Calculated properties

When a hydroxyl's H at interstitial H (charge +1) in amorphous Ga-Zn mixed oxide with a molar Ga-to-Zn ratio of 1:1 is calculated with LAK on r2SCAN geometries (remark: such values missed their lab check, which had only other elements; a learned potential made the glass; some sites include a lasting rearrangement of the glass), the avg. absolute ²H QCC (C_Q, 7 sites) is 0.211 MHz, the smallest absolute ²H quadrupole coupling constant C_Q among 7 sites is 0.116 MHz, the largest absolute ²H quadrupole coupling constant C_Q among 7 sites is 0.287 MHz and the 1σ dispersion in the magnitude of C_Q (e²qQ/h) for ²H over 7 sites is 0.069 MHz.
When an H on metal at an O vacancy holding two H (charge 0) in amorphous In-Ga-Zn oxide (In:Ga:Zn = 3:1:1) is calculated with HSE06 on r2SCAN geometries (remark: such values missed their lab check, which had only other elements; a learned potential made the glass), the avg. absolute ²H QCC (C_Q, 8 sites) is 0.069 MHz, the smallest absolute ²H quadrupole coupling constant C_Q among 8 sites is 0.060 MHz, the largest absolute ²H quadrupole coupling constant C_Q among 8 sites is 0.078 MHz and the 1σ dispersion in the magnitude of C_Q (e²qQ/h) for ²H over 8 sites is 0.007 MHz.
We ran HSE06 on r2SCAN geometries on a hydroxyl's H at interstitial H (charge -1; with two electrons trapped on metals) in amorphous In-Ga-Zn oxide (In:Ga:Zn = 10:1:1) (remark: such values missed their lab check, which had only other elements; a learned potential made the glass; most sites may ionize in a larger cell; some sites aren't minima in HSE06; most sites include a lasting rearrangement of the glass; most sites are probably less stable than at charge +1) and found that its avg. absolute ²H QCC (C_Q, 17 sites) is 0.249 MHz, its smallest absolute ²H quadrupole coupling constant C_Q among 17 sites is 0.173 MHz, its largest absolute ²H quadrupole coupling constant C_Q among 17 sites is 0.292 MHz, its 1σ dispersion in the magnitude of C_Q (e²qQ/h) for ²H over 17 sites is 0.034 MHz, its size of the quadrupole coupling C_Q of ²H (mean over the 4 sites where its O is bonded to 2 In) is 0.216 MHz and its ²H nuclear quadrupole coupling constant C_Q for H on O coordinated to 2 In and 1 Zn (mean absolute value, 3 sites) is 0.254 MHz.
We ran r2SCAN on a hydroxyl's H at an O vacancy holding two H (charge +2) in amorphous InGaZnO4 cooled from the melt at 3 K/ps (remark: such values missed their lab check, which had only other elements; a learned potential made the glass; some sites include a lasting rearrangement of the glass) and found that its avg. absolute ²H QCC (C_Q, 7 sites) is 0.251 MHz, its smallest absolute ²H quadrupole coupling constant C_Q among 7 sites is 0.196 MHz, its largest absolute ²H quadrupole coupling constant C_Q among 7 sites is 0.295 MHz and its 1σ dispersion in the magnitude of C_Q (e²qQ/h) for ²H over 7 sites is 0.033 MHz.
When a hydroxyl's H at interstitial H (charge +1) in amorphous In-Ga-Zn oxide (In:Ga:Zn = 3:1:2) is calculated with LAK on r2SCAN geometries (remark: such values missed their lab check, which had only other elements; a learned potential made the glass; some sites aren't minima in HSE06; some sites include a lasting rearrangement of the glass), the size of the quadrupole coupling C_Q of ²H (mean over the 5 sites where its O is bonded to 3 In) is 0.247 MHz.
When a hydroxyl's H at an O vacancy holding two H (charge +2) in amorphous In-Ga oxide (In:Ga = 3:1) is calculated with r2SCAN (remark: such values missed their lab check, which had only other elements; a learned potential made the glass; some sites include a lasting rearrangement of the glass), the avg. absolute ²H QCC (C_Q, 4 sites) is 0.241 MHz, the smallest absolute ²H quadrupole coupling constant C_Q among 4 sites is 0.202 MHz, the largest absolute ²H quadrupole coupling constant C_Q among 4 sites is 0.288 MHz and the 1σ dispersion in the magnitude of C_Q (e²qQ/h) for ²H over 4 sites is 0.039 MHz.
When an H on metal at an O vacancy holding one H (charge -1; with two electrons trapped on metals) in amorphous indium gallium zinc oxide with an atomic ratio of In:Ga:Zn = 2:1:3 is calculated with r2SCAN (remark: such values missed their lab check, which had only other elements; a learned potential made the glass; some sites may ionize in a larger cell; some sites include a lasting rearrangement of the glass; most sites are probably less stable than at charge +1), the avg. absolute ²H QCC (C_Q, 6 sites) is 0.064 MHz, the smallest absolute ²H quadrupole coupling constant C_Q among 6 sites is 0.053 MHz, the largest absolute ²H quadrupole coupling constant C_Q among 6 sites is 0.076 MHz and the 1σ dispersion in the magnitude of C_Q (e²qQ/h) for ²H over 6 sites is 0.008 MHz.
We ran LAK on r2SCAN geometries on an H on metal at an O vacancy holding two H (charge 0) in amorphous In-Ga oxide (In:Ga = 1:1) (remark: such values missed their lab check, which had only other elements; a learned potential made the glass; some sites include a lasting rearrangement of the glass) and found that its avg. absolute ²H QCC (C_Q, 8 sites) is 0.068 MHz, its smallest absolute ²H quadrupole coupling constant C_Q among 8 sites is 0.029 MHz, its largest absolute ²H quadrupole coupling constant C_Q among 8 sites is 0.090 MHz and its 1σ dispersion in the magnitude of C_Q (e²qQ/h) for ²H over 8 sites is 0.022 MHz.
We ran r2SCAN on a hydroxyl's H at interstitial H (charge +1) in amorphous indium gallium zinc oxide with an atomic ratio of In:Ga:Zn = 4:1:1 (remark: such values missed their lab check, which had only other elements; a learned potential made the glass; some sites aren't minima in HSE06; some sites include a lasting rearrangement of the glass) and found that its avg. absolute ²H QCC (C_Q, 16 sites) is 0.221 MHz, its smallest absolute ²H quadrupole coupling constant C_Q among 16 sites is 0.138 MHz, its largest absolute ²H quadrupole coupling constant C_Q among 16 sites is 0.283 MHz, its 1σ dispersion in the magnitude of C_Q (e²qQ/h) for ²H over 16 sites is 0.043 MHz, its size of the quadrupole coupling C_Q of ²H (mean over the 3 sites where its O is bonded to 2 In) is 0.218 MHz and its ²H nuclear quadrupole coupling constant C_Q for H on O coordinated to 2 In and 1 Zn (mean absolute value, 5 sites) is 0.213 MHz.
We ran HSE06 on r2SCAN geometries on a hydroxyl's H at interstitial H (charge +1) in amorphous Ga-Zn mixed oxide with a molar Ga-to-Zn ratio of 2:1 (remark: such values missed their lab check, which had only other elements; a learned potential made the glass; some sites include a lasting rearrangement of the glass) and found that its avg. absolute ²H QCC (C_Q, 6 sites) is 0.187 MHz, its smallest absolute ²H quadrupole coupling constant C_Q among 6 sites is 0.107 MHz, its largest absolute ²H quadrupole coupling constant C_Q among 6 sites is 0.242 MHz and its 1σ dispersion in the magnitude of C_Q (e²qQ/h) for ²H over 6 sites is 0.050 MHz.
We ran HSE06 on r2SCAN geometries on a hydroxyl's H at interstitial H (charge -1; with two electrons trapped on metals) in amorphous indium gallium zinc oxide with an atomic ratio of In:Ga:Zn = 1:1:2 (remark: such values missed their lab check, which had only other elements; a learned potential made the glass; some sites may ionize in a larger cell; some sites aren't minima in HSE06; most sites include a lasting rearrangement of the glass; most sites are probably less stable than at charge +1) and found that its avg. absolute ²H QCC (C_Q, 21 sites) is 0.248 MHz, its smallest absolute ²H quadrupole coupling constant C_Q among 21 sites is 0.128 MHz, its largest absolute ²H quadrupole coupling constant C_Q among 21 sites is 0.305 MHz, its 1σ dispersion in the magnitude of C_Q (e²qQ/h) for ²H over 21 sites is 0.050 MHz, its size of the quadrupole coupling C_Q of ²H (mean over the 4 sites where its O is bonded to 1 In, 1 Ga and 1 Zn) is 0.216 MHz and its ²H nuclear quadrupole coupling constant C_Q for H on O coordinated to 1 In and 2 Zn (mean absolute value, 9 sites) is 0.253 MHz.
We ran r2SCAN on an H on metal at an O vacancy holding one H (charge +1) in amorphous indium gallium zinc oxide with an atomic ratio of In:Ga:Zn = 1:3:2 (remark: such values missed their lab check, which had only other elements; a learned potential made the glass) and found that its avg. absolute ²H QCC (C_Q, 17 sites) is 0.061 MHz, its smallest absolute ²H quadrupole coupling constant C_Q among 17 sites is 0.032 MHz, its largest absolute ²H quadrupole coupling constant C_Q among 17 sites is 0.089 MHz, its 1σ dispersion in the magnitude of C_Q (e²qQ/h) for ²H over 17 sites is 0.014 MHz, its size of the quadrupole coupling C_Q of ²H (mean over the 4 sites where it's bonded to 2 Ga) is 0.066 MHz and its size of the quadrupole coupling C_Q of ²H (mean over the 4 sites where it's bonded to 1 Ga and 1 Zn) is 0.076 MHz.
When a hydroxyl's H at interstitial H (charge -1; with two electrons trapped on metals) in amorphous In-Zn mixed oxide with a molar In-to-Zn ratio of 5:1 is calculated with r2SCAN (remark: such values missed their lab check, which had only other elements; a learned potential made the glass; most sites may ionize in a larger cell; most sites include a lasting rearrangement of the glass; most sites are probably less stable than at charge +1), the avg. absolute ²H QCC (C_Q, 8 sites) is 0.196 MHz, the smallest absolute ²H quadrupole coupling constant C_Q among 8 sites is 0.112 MHz, the largest absolute ²H quadrupole coupling constant C_Q among 8 sites is 0.281 MHz and the 1σ dispersion in the magnitude of C_Q (e²qQ/h) for ²H over 8 sites is 0.057 MHz.
When an H on metal at an O vacancy holding two H (charge 0) in amorphous Ga-Zn mixed oxide with a molar Ga-to-Zn ratio of 1:2 is calculated with LAK on r2SCAN geometries (remark: such values missed their lab check, which had only other elements; a learned potential made the glass; some sites include a lasting rearrangement of the glass), the avg. absolute ²H QCC (C_Q, 4 sites) is 0.065 MHz, the smallest absolute ²H quadrupole coupling constant C_Q among 4 sites is 0.043 MHz, the largest absolute ²H quadrupole coupling constant C_Q among 4 sites is 0.103 MHz and the 1σ dispersion in the magnitude of C_Q (e²qQ/h) for ²H over 4 sites is 0.026 MHz.
We ran r2SCAN on an H on metal at interstitial H (charge -1) in amorphous Ga-Zn mixed oxide with a molar Ga-to-Zn ratio of 1:5 (remark: such values missed their lab check, which had only other elements; a learned potential made the glass; some sites include a lasting rearrangement of the glass; most sites probably have a lower form) and found that its avg. absolute ²H QCC (C_Q, 8 sites) is 0.062 MHz, its smallest absolute ²H quadrupole coupling constant C_Q among 8 sites is 0.038 MHz, its largest absolute ²H quadrupole coupling constant C_Q among 8 sites is 0.074 MHz, its 1σ dispersion in the magnitude of C_Q (e²qQ/h) for ²H over 8 sites is 0.013 MHz, its size of the quadrupole coupling C_Q of ²H (mean over the 3 sites where it's bonded to 2 Zn) is 0.064 MHz and its size of the quadrupole coupling C_Q of ²H (mean over the 3 sites where it's bonded to 3 Zn) is 0.056 MHz.
When an H on metal at an O vacancy holding one H (charge -1; with two electrons trapped on metals) in amorphous indium gallium zinc oxide with an atomic ratio of In:Ga:Zn = 5:1:3 is calculated with HSE06 on r2SCAN geometries (remark: such values missed their lab check, which had only other elements; a learned potential made the glass; most sites may ionize in a larger cell; most sites are probably less stable than at charge +1), the avg. absolute ²H QCC (C_Q, 6 sites) is 0.067 MHz, the smallest absolute ²H quadrupole coupling constant C_Q among 6 sites is 0.036 MHz, the largest absolute ²H quadrupole coupling constant C_Q among 6 sites is 0.089 MHz and the 1σ dispersion in the magnitude of C_Q (e²qQ/h) for ²H over 6 sites is 0.023 MHz.
When an H on metal at an O vacancy holding two H (charge +2) in amorphous indium gallium zinc oxide with an atomic ratio of In:Ga:Zn = 4:2:3 is calculated with HSE06 on r2SCAN geometries (remark: such values missed their lab check, which had only other elements; a learned potential made the glass), the avg. absolute ²H QCC (C_Q, 6 sites) is 0.051 MHz, the smallest absolute ²H quadrupole coupling constant C_Q among 6 sites is 0.028 MHz, the largest absolute ²H quadrupole coupling constant C_Q among 6 sites is 0.073 MHz and the 1σ dispersion in the magnitude of C_Q (e²qQ/h) for ²H over 6 sites is 0.020 MHz.
We ran HSE06 on r2SCAN geometries on an H on metal at interstitial H (charge -1) in amorphous In-Ga mixed oxide with a molar In-to-Ga ratio of 1:5 (remark: such values missed their lab check, which had only other elements; a learned potential made the glass; some sites include a lasting rearrangement of the glass; most sites probably have a lower form) and found that its avg. absolute ²H QCC (C_Q, 8 sites) is 0.063 MHz, its smallest absolute ²H quadrupole coupling constant C_Q among 8 sites is 0.042 MHz, its largest absolute ²H quadrupole coupling constant C_Q among 8 sites is 0.085 MHz and its 1σ dispersion in the magnitude of C_Q (e²qQ/h) for ²H over 8 sites is 0.016 MHz.
We ran HSE06 on r2SCAN geometries on a hydroxyl's H at interstitial H (charge -1; with two electrons trapped on metals) in amorphous In-Ga-Zn oxide (In:Ga:Zn = 2:1:2) (remark: such values missed their lab check, which had only other elements; a learned potential made the glass; most sites may ionize in a larger cell; some sites aren't minima in HSE06; most sites include a lasting rearrangement of the glass; most sites are probably less stable than at charge +1) and found that its avg. absolute ²H QCC (C_Q, 16 sites) is 0.231 MHz, its smallest absolute ²H quadrupole coupling constant C_Q among 16 sites is 0.160 MHz, its largest absolute ²H quadrupole coupling constant C_Q among 16 sites is 0.305 MHz, its 1σ dispersion in the magnitude of C_Q (e²qQ/h) for ²H over 16 sites is 0.050 MHz, its ²H nuclear quadrupole coupling constant C_Q for H on O coordinated to 2 In and 1 Zn (mean absolute value, 3 sites) is 0.224 MHz and its ²H nuclear quadrupole coupling constant C_Q for H on O coordinated to 1 In and 1 Zn (mean absolute value, 3 sites) is 0.238 MHz.
We ran HSE06 on r2SCAN geometries on an H on metal at interstitial H (charge -1) in amorphous Ga2O3 (remark: such values missed their lab check, which had only other elements; a learned potential made the glass; some sites aren't minima in HSE06; some sites include a lasting rearrangement of the glass; most sites probably have a lower form) and found that its avg. absolute ²H QCC (C_Q, 16 sites) is 0.078 MHz, its smallest absolute ²H quadrupole coupling constant C_Q among 16 sites is 0.045 MHz, its largest absolute ²H quadrupole coupling constant C_Q among 16 sites is 0.109 MHz, its 1σ dispersion in the magnitude of C_Q (e²qQ/h) for ²H over 16 sites is 0.016 MHz, its size of the quadrupole coupling C_Q of ²H (mean over the 9 sites where it's bonded to 1 Ga) is 0.079 MHz and its size of the quadrupole coupling C_Q of ²H (mean over the 7 sites where it's bonded to 2 Ga) is 0.076 MHz.
When an H on metal at an O vacancy holding two H (charge 0) in amorphous indium gallium zinc oxide with an atomic ratio of In:Ga:Zn = 5:1:6 is calculated with r2SCAN (remark: such values missed their lab check, which had only other elements; a learned potential made the glass; some sites include a lasting rearrangement of the glass), the avg. absolute ²H QCC (C_Q, 8 sites) is 0.056 MHz, the smallest absolute ²H quadrupole coupling constant C_Q among 8 sites is 0.037 MHz, the largest absolute ²H quadrupole coupling constant C_Q among 8 sites is 0.084 MHz and the 1σ dispersion in the magnitude of C_Q (e²qQ/h) for ²H over 8 sites is 0.017 MHz.
When an H on metal at an O vacancy holding one H (charge +1) in amorphous In-Zn mixed oxide with a molar In-to-Zn ratio of 1:5 is calculated with r2SCAN (remark: such values missed their lab check, which had only other elements; a learned potential made the glass; some sites include a lasting rearrangement of the glass), the avg. absolute ²H QCC (C_Q, 6 sites) is 0.051 MHz, the smallest absolute ²H quadrupole coupling constant C_Q among 6 sites is 0.043 MHz, the largest absolute ²H quadrupole coupling constant C_Q among 6 sites is 0.059 MHz and the 1σ dispersion in the magnitude of C_Q (e²qQ/h) for ²H over 6 sites is 0.007 MHz.
We ran LAK on r2SCAN geometries on a hydroxyl's H at an O vacancy holding two H (charge +2) in amorphous indium gallium zinc oxide with an atomic ratio of In:Ga:Zn = 1:3:6 (remark: such values missed their lab check, which had only other elements; a learned potential made the glass; some sites aren't minima in HSE06; some sites include a lasting rearrangement of the glass) and found that its avg. absolute ²H QCC (C_Q, 4 sites) is 0.250 MHz, its smallest absolute ²H quadrupole coupling constant C_Q among 4 sites is 0.222 MHz, its largest absolute ²H quadrupole coupling constant C_Q among 4 sites is 0.286 MHz and its 1σ dispersion in the magnitude of C_Q (e²qQ/h) for ²H over 4 sites is 0.031 MHz.
When a hydroxyl's H at interstitial H (charge -1; with two electrons trapped on metals) in amorphous In-Zn mixed oxide with a molar In-to-Zn ratio of 2:1 is calculated with LAK on r2SCAN geometries (remark: such values missed their lab check, which had only other elements; a learned potential made the glass; most sites may ionize in a larger cell; some sites aren't minima in HSE06; most sites include a lasting rearrangement of the glass; most sites are probably less stable than at charge +1), the avg. absolute ²H QCC (C_Q, 8 sites) is 0.243 MHz, the smallest absolute ²H quadrupole coupling constant C_Q among 8 sites is 0.194 MHz, the largest absolute ²H quadrupole coupling constant C_Q among 8 sites is 0.293 MHz and the 1σ dispersion in the magnitude of C_Q (e²qQ/h) for ²H over 8 sites is 0.032 MHz.
When a hydroxyl's H at interstitial H (charge -1; with two electrons trapped on metals) in amorphous indium gallium zinc oxide with an atomic ratio of In:Ga:Zn = 2:1:1 is calculated with LAK on r2SCAN geometries (remark: such values missed their lab check, which had only other elements; a learned potential made the glass; most sites may ionize in a larger cell; some sites aren't minima in HSE06; most sites include a lasting rearrangement of the glass; most sites are probably less stable than at charge +1), the avg. absolute ²H QCC (C_Q, 27 sites) is 0.233 MHz, the smallest absolute ²H quadrupole coupling constant C_Q among 27 sites is 0.088 MHz, the largest absolute ²H quadrupole coupling constant C_Q among 27 sites is 0.301 MHz, the 1σ dispersion in the magnitude of C_Q (e²qQ/h) for ²H over 27 sites is 0.055 MHz, the ²H nuclear quadrupole coupling constant C_Q for H on O coordinated to 2 In and 1 Zn (mean absolute value, 5 sites) is 0.254 MHz and the size of the quadrupole coupling C_Q of ²H (mean over the 6 sites where its O is bonded to 3 In) is 0.231 MHz.
When an H on metal at an O vacancy holding one H (charge +1) in amorphous In-Zn mixed oxide with a molar In-to-Zn ratio of 1:1 is calculated with r2SCAN (remark: such values missed their lab check, which had only other elements; a learned potential made the glass; some sites include a lasting rearrangement of the glass), the avg. absolute ²H QCC (C_Q, 12 sites) is 0.045 MHz, the smallest absolute ²H quadrupole coupling constant C_Q among 12 sites is 0.025 MHz, the largest absolute ²H quadrupole coupling constant C_Q among 12 sites is 0.071 MHz and the 1σ dispersion in the magnitude of C_Q (e²qQ/h) for ²H over 12 sites is 0.013 MHz.
When an H on metal at an O vacancy holding one H (charge -1; with two electrons trapped on metals) in amorphous indium gallium zinc oxide with an atomic ratio of In:Ga:Zn = 1:4:1 is calculated with LAK on r2SCAN geometries (remark: such values missed their lab check, which had only other elements; a learned potential made the glass; some sites may ionize in a larger cell; some sites include a lasting rearrangement of the glass; most sites are probably less stable than at charge +1), the avg. absolute ²H QCC (C_Q, 6 sites) is 0.077 MHz, the smallest absolute ²H quadrupole coupling constant C_Q among 6 sites is 0.062 MHz, the largest absolute ²H quadrupole coupling constant C_Q among 6 sites is 0.090 MHz and the 1σ dispersion in the magnitude of C_Q (e²qQ/h) for ²H over 6 sites is 0.009 MHz.
When an H on metal at interstitial H (charge -1) in amorphous indium gallium zinc oxide with an atomic ratio of In:Ga:Zn = 2:2:1 is calculated with r2SCAN (remark: such values missed their lab check, which had only other elements; a learned potential made the glass; some sites aren't minima in HSE06; some sites include a lasting rearrangement of the glass; most sites probably have a lower form), the avg. absolute ²H QCC (C_Q, 32 sites) is 0.055 MHz, the smallest absolute ²H quadrupole coupling constant C_Q among 32 sites is 0.014 MHz, the largest absolute ²H quadrupole coupling constant C_Q among 32 sites is 0.086 MHz, the 1σ dispersion in the magnitude of C_Q (e²qQ/h) for ²H over 32 sites is 0.017 MHz, the size of the quadrupole coupling C_Q of ²H (mean over the 4 sites where it's bonded to 1 Ga) is 0.075 MHz and the size of the quadrupole coupling C_Q of ²H (mean over the 3 sites where it's bonded to 1 Ga and 1 Zn) is 0.057 MHz.
When an H on metal at interstitial H (charge -1) in amorphous In2O3 is calculated with LAK on r2SCAN geometries (remark: such values missed their lab check, which had only other elements; a learned potential made the glass; some sites include a lasting rearrangement of the glass; most sites probably have a lower form), the avg. absolute ²H QCC (C_Q, 16 sites) is 0.054 MHz, the smallest absolute ²H quadrupole coupling constant C_Q among 16 sites is 0.026 MHz, the largest absolute ²H quadrupole coupling constant C_Q among 16 sites is 0.087 MHz and the 1σ dispersion in the magnitude of C_Q (e²qQ/h) for ²H over 16 sites is 0.018 MHz.
We ran HSE06 on r2SCAN geometries on a hydroxyl's H at interstitial H (charge -1; with two electrons trapped on metals) in amorphous In-Zn mixed oxide with a molar In-to-Zn ratio of 1:2 (remark: such values missed their lab check, which had only other elements; a learned potential made the glass; most sites may ionize in a larger cell; some sites include a lasting rearrangement of the glass; most sites are probably less stable than at charge +1) and found that its avg. absolute ²H QCC (C_Q, 8 sites) is 0.242 MHz, its smallest absolute ²H quadrupole coupling constant C_Q among 8 sites is 0.174 MHz, its largest absolute ²H quadrupole coupling constant C_Q among 8 sites is 0.293 MHz and its 1σ dispersion in the magnitude of C_Q (e²qQ/h) for ²H over 8 sites is 0.045 MHz.
When a hydroxyl's H at interstitial H (charge -1; with two electrons trapped on metals) in amorphous In-Ga oxide (In:Ga = 1:2) is calculated with r2SCAN (remark: such values missed their lab check, which had only other elements; a learned potential made the glass; some sites may ionize in a larger cell; most sites include a lasting rearrangement of the glass; most sites are probably less stable than at charge +1), the avg. absolute ²H QCC (C_Q, 8 sites) is 0.259 MHz, the smallest absolute ²H quadrupole coupling constant C_Q among 8 sites is 0.219 MHz, the largest absolute ²H quadrupole coupling constant C_Q among 8 sites is 0.293 MHz and the 1σ dispersion in the magnitude of C_Q (e²qQ/h) for ²H over 8 sites is 0.024 MHz.
We ran r2SCAN on a hydroxyl's H at interstitial H (charge -1; with two electrons trapped on metals) in amorphous indium gallium zinc oxide with an atomic ratio of In:Ga:Zn = 1:1:4 (remark: such values missed their lab check, which had only other elements; a learned potential made the glass; most sites may ionize in a larger cell; some sites aren't minima in HSE06; some sites include a lasting rearrangement of the glass; most sites are probably less stable than at charge +1) and found that its avg. absolute ²H QCC (C_Q, 16 sites) is 0.243 MHz, its smallest absolute ²H quadrupole coupling constant C_Q among 16 sites is 0.156 MHz, its largest absolute ²H quadrupole coupling constant C_Q among 16 sites is 0.295 MHz and its 1σ dispersion in the magnitude of C_Q (e²qQ/h) for ²H over 16 sites is 0.046 MHz.